First-principles data

Calculations on an O atom (bonded to 1 In, 1 Ga and 2 Zn; 3.18 Å from the defect) at an O vacancy holding one H (charge -1; as H on metal; the missing O was bonded to 1 In, 1 Ga and 2 Zn; nearest metals Zn at 1.7 Å, Ga at 2.0 Å, Zn at 2.3 Å, In at 2.5 Å and Zn at 3.2 Å) in amorphous InGaZnO4 of low density (4.75 g/cm³) with r2SCAN meta-GGA (remark: not checked against measurements; a learned potential made the glass; it may ionize in a larger cell; metals trap two of the electrons, and in HSE06 such forms are almost never as stable as charge +1; without the cell's charged background, about 0.2 eV higher per unit of positive charge; with the core hole its sign may differ) yield an initial-state O 1s binding energy relative to the average for oxygen in the defect-free film of -0.12 eV and a ΔEB(O 1s, initial state) with respect to the same site in the defect-free cell of -0.45 eV. Calculations on near-interfacial V_O in model 2 of an amorphous SiO₂/InGaZnO₄ bilayer, both layers amorphous (layer: amorphous InGaZnO₄, distance from interface 1: 0.5 Å, bonded atoms: 1 In + 1 Si + 1 Zn) with r2SCAN meta-GGA (remark: one site in one model; shallow levels aren't counted; includes a wider rearrangement of the stack; a lower structure may be missing) yield a Fermi-level-independent charge state in the band gap of amorphous InGaZnO₄ of 2 e. With r2SCAN+rVV10//rev-vdW-DF2, we obtain for CH₃OH* decomposition to CH₃* and OH* over the N-terminated (101̄1) facet of epsilon-TaN (remark: the same calculation in rev-vdW-DF2 missed its lab check) an activation barrier relative to the adsorbed reactant of 0.97 eV and a transition-state energy relative to the gas-phase reactant of -0.69 eV. With r2SCAN+rVV10, we obtain for polar o-HfO₂ with 6.25% of the cations replaced by La and 1.56% of the O sites left vacant as compensation ((001) film, biaxial strain ε = +1%, one quasi-random cation arrangement in a Hf₃₀La₂O₆₃ cell) an effective coordination number of La of 6.5, an average bond length of La of 2.396 Å, an effective coordination number of Hf of 6.6, an average bond length of Hf of 2.135 Å, an effective coordination number of O of 3.3 and an average bond length of O of 2.141 Å. Calculations on a surface Si atom (bonded to 2 Si, and to 2 O of the adsorbate; 0.5 Å above the adsorbate-free surface's top heavy atom) beside intact adsorbed RuO4 on H/Si(111) (1 ML, one H on each top Si) (surface concentration Γ = 0.87 nm⁻²) with r2SCAN ΔSCF on r2SCAN+rVV10 geometries (remark: its lab check passed, but had no case like this; at best metastable, as a reacted form is lower; a bond of the surface opens) yield a Si 2p3/2 core-electron binding energy (CEBE) from the adsorbate-free substrate's vacuum level on a scale anchored to one measured line of 105.32 eV, a Si 2p3/2 CLS relative to the substrate component of 1.33 eV, a Si 2p3/2 CLS in the initial-state approximation, relative to the substrate peak of 0.82 eV and a final-state (screening) contribution to the Si 2p3/2 binding energy shift from the substrate line of 0.51 eV. Calculations on the reaction N-SiH2(NHtBu)* + NH3 → N-SiH2(NH2)* + tBuNH2 (co-reactant's ligand exchange; following N-H* + SiH2(NHtBu)2 → N-SiH2(NHtBu)* + tBuNH2; the grafted Si is bonded to one NH of the surface) on β-Si3N4(0001) with 6.0 NH2 and 6.0 NH per nm² (1.50 nm² cell) with transition-state theory on RPBE//r2SCAN+rVV10 (remark: r2SCAN+rVV10 missed its lab check on barriers) yield a log10 of the reaction rate per free site in s⁻¹ from the gas at 1 Torr and 100 °C of -18.1, a log10 of the reaction rate per free site in s⁻¹ from the gas at 1 Torr and 200 °C of -13.9, a log10 of the reaction rate per free site in s⁻¹ from the gas at 1 Torr and 300 °C of -11.2 and a log10 of the reaction rate per free site in s⁻¹ from the gas at 1 Torr and 400 °C of -9.3. With HSE06 on r2SCAN geometries, we obtain for an O atom (neighbours Zn at 1.91 Å (which has 4 O), Zn at 1.97 Å (4 O), Ga at 2.00 Å (5 O), Zn at 2.35 Å (5 O); 2.4 Å from the defect) at interstitial H (charge 0; as H on metal; nearest metals Ga at 1.8 Å, Ga at 2.5 Å, Zn at 2.7 Å, Zn at 3.1 Å and Zn at 3.3 Å) in amorphous multicomponent oxide with In, Ga and Zn cations in a mole ratio of 1:3:6 (remark: a learned potential made the glass; this form is never the stable one in HSE06) an oxygen-17 isotropic hyperfine coupling (HFC) of -14.6 MHz, a principal ¹⁷O HFCC (smallest in magnitude) of 8.7 MHz, an intermediate-magnitude principal component of the oxygen-17 hyperfine interaction of 8.9 MHz and a principal ¹⁷O hyperfine coupling constant of largest magnitude of -61.6 MHz. With r2SCAN meta-GGA, we obtain for an ordered substitutional alloy with C occupying 1/8 of the Al sites in AlN (aluminum nitride) (space group P6₃mc) (hexagonal wurtzite, P3m1-symmetric Al₇CN₈ cell with no net charge, stretched along [0001], free of lateral and shear stress) (remark: run without spin, though a magnetic state lies lower at the highest stress) a volumetric strain at a tensile strain of 1% of 0.6 %, a volumetric strain at a tensile strain of 2.5% of 1.5 %, a volumetric strain at a tensile strain of 5% of 3.2 %, a volumetric strain at a tensile strain of 6.2% of 4.1 %, a volumetric strain at a tensile strain of 7.5% of 5.0 % and a volumetric strain at a tensile strain of 8.1% of 5.5 %. With GGA-PBEsol, we obtain for a kink in the step along [1-11] on the (110) surface of Mo (space group Im-3m) (unreconstructed, from the vicinal (15 10 -3) surface with kinks 9.9 Å apart and terraces 8.7 Å wide, for the Mo atom with 7 neighbours within 3.25 Å) a z − z_bulk (z along the outward normal of the vicinal surface) of -0.22 Å, an average change from bulk in the lengths of bonds to neighboring atoms of -3.9 % and a centre of the occupied d band (εd − EF) of -2.14 eV. With r2SCAN meta-GGA, we obtain for H-doped β-Ga₂O₃ (C2/m, 1.11% of O sites substituted, 6.3×10²⁰ cm⁻³) (periodic supercell, dopant charge state q = 0, site next to 3 Ga (1 on tetrahedral sites), undoped r2SCAN cell parameters, site point group m, SOC not included) (remark: not checked against measurements; another form is close in energy, and other methods may prefer it) a n/ND of 1. Calculations on C migration by the interstitial mechanism in CuAl2 (space group I4/mcm) (in the fastest direction, along [001]) with r2SCAN+rVV10 + harmonic transition-state theory on rescaled r2SCAN geometries and vibrations (remark: not checked against measurements) yield a log₁₀ D (D in m²/s) at 100 °C of -17.0, a log₁₀ D (D in m²/s) at 400 °C of -11.8, a log₁₀ D (D in m²/s) at 800 °C of -9.5, an Arrhenius activation energy Ea of diffusion at 400 °C of 0.85 eV and a log10 of the diffusion pre-exponential factor D0 (m²/s) at 400 °C of -5.4. Calculations on Co(CH₂CHCH₂)(CO)₃ on Co/Si-terminated CoSi(100) with 14.1 preadsorbed Si atoms per nm² (A = 1.56 nm²) with rev-vdW-DF2 (remark: this method missed its lab check on clean surfaces) yield an adsorption energy E_ads (negative = bound) of -0.59 eV.